beta-Si3N4 [P63/m], interstitial Au, net spin 1 μB at charge 0 and 0 μB at charge -1
functional: DD-r2SCAN
offset ΔQ of the potential energy curve minima for charge states 0 and -1: 1.27 amu^½ Å
maximum atomic displacement between charge states 0 and -1: 0.11 Å

wurtzite gallium nitride, (V_Ga–Mn_Ga) defect complex, total magnetic moment 2 μB for q = -1 and 3 μB for q = -2
functional: HSE06
remark: the spin is unsure; may be a broken-symmetry spin state
offset ΔQ of the potential energy curve minima for charge states -1 and -2: 1.69 amu^½ Å
maximum atomic displacement between charge states -1 and -2: 0.10 Å

α-aluminum oxide, Hf_Al, total magnetic moment 1 μB for q = 0 and 0 μB for q = -1
functional: r2SCAN
offset ΔQ of the potential energy curve minima for charge states 0 and -1: 5.01 amu^½ Å
maximum atomic displacement between charge states 0 and -1: 0.87 Å

silicon-I, (Au_Si–Al_Si) defect complex, total magnetic moment 1 μB for q = +1 and 2 μB for q = 0
functional: HSE06
remark: the spin is unsure
offset ΔQ of the potential energy curve minima for charge states +1 and 0: 1.70 amu^½ Å
maximum atomic displacement between charge states +1 and 0: 0.08 Å

orthorhombic HfO2 (hafnia) [Pca21, #29], V_Hf, total magnetic moment 0 μB for q = 0 and 1 μB for q = -1
functional: HISS
remark: the same atoms are lower as another defect
offset ΔQ of the potential energy curve minima for charge states 0 and -1: 6.33 amu^½ Å
maximum atomic displacement between charge states 0 and -1: 1.05 Å

4H-silicon carbide [P63mc, #186], Cu_Si, hexagonal Si site, spin moment 3 μB in charge state 0 and 2 μB in charge state -1
functional: HISS
offset ΔQ of the potential energy curve minima for charge states 0 and -1: 0.82 amu^½ Å
maximum atomic displacement between charge states 0 and -1: 0.06 Å

α-quartz silica, P_O, total magnetic moment 1 μB for q = 0 and 0 μB for q = -1
functional: r2SCAN
offset ΔQ of the potential energy curve minima for charge states 0 and -1: 1.78 amu^½ Å
maximum atomic displacement between charge states 0 and -1: 0.14 Å

c-indium(III) oxide, V_In, 6-fold O-coordinated In site, mean distance 2.19 Å, total magnetic moment 1 μB for q = 0 and 0 μB for q = -1
functional: r2SCAN
remark: one charge is never the lowest (negative U)
offset ΔQ of the potential energy curve minima for charge states 0 and -1: 3.36 amu^½ Å
maximum atomic displacement between charge states 0 and -1: 0.12 Å

monoclinic zirconium dioxide, Al_Zr, total magnetic moment 2 μB for q = +1 and 1 μB for q = 0
functional: HISS
remark: the same atoms are lower as another defect
offset ΔQ of the potential energy curve minima for charge states +1 and 0: 2.52 amu^½ Å
maximum atomic displacement between charge states +1 and 0: 0.14 Å

nitrogen vacancy near the Si3N4/Si(001) interface, interface 1, depth 3.2 Å into a-Si3N4, 3 silicon neighbors
functional: HSE06
remark: one site in one model; a metastable level; the defect moves or rebonds away from this site; this method missed its lab check; includes rebonding
total mass-weighted displacement, 0/-1: 9.5 amu^½ Å

monoclinic InGaZnO4 (IGZO) [P2/m, #10], P_O, cation-ordered structure, O site coordinated by 3 In + 1 Zn (mean distance 2.12 Å), total magnetic moment 1 μB for q = +6 and 0 μB for q = +5
functional: DD-r2SCAN
remark: it has rearranged away from the named sites; one charge is never the lowest (negative U); an unsure charge correction
offset ΔQ of the potential energy curve minima for charge states +6 and +5: 4.13 amu^½ Å
maximum atomic displacement between charge states +6 and +5: 0.34 Å

sinoite (disilicon dinitride oxide), Al_Si, total magnetic moment 1 μB for q = 0 and 0 μB for q = -1
functional: DD-r2SCAN
offset ΔQ of the potential energy curve minima for charge states 0 and -1: 1.33 amu^½ Å
maximum atomic displacement between charge states 0 and -1: 0.12 Å

O vacancy near the interface of SiO2 on Si-strained Si0.5Ge0.5(001), interface 1, depth 2.7 Å into a-SiO2, 2 silicon neighbors
functional: HSE06
remark: one site in one model; one charge is only metastable; not converged with the cell's size; this method missed its lab check
total mass-weighted displacement, +2/+1: 4.0 amu^½ Å

beta-gallium(III) oxide [C2/m, #12], N_O, 3-coordinate O site, mean O–Ga bond length 1.91 Å, spin-only moments 1 μB (charge +2) and 0 μB (charge +1), charge +1 in a higher-lying local minimum
functional: DD-r2SCAN
offset ΔQ of the potential energy curve minima for charge states +2 and +1: 4.55 amu^½ Å
maximum atomic displacement between charge states +2 and +1: 0.45 Å

A-lanthana, Mn_La, total magnetic moment 2 μB for q = +2 and 3 μB for q = +1
functional: DD-r2SCAN
remark: one charge is never the lowest (negative U)
offset ΔQ of the potential energy curve minima for charge states +2 and +1: 3.03 amu^½ Å
maximum atomic displacement between charge states +2 and +1: 0.26 Å